Simulation summary

Within GGA-PBEsol, bismuth(III) phosphate(100) [No. 63] (7.0 Å slab) is found to have an ionization energy of 7.31 eV.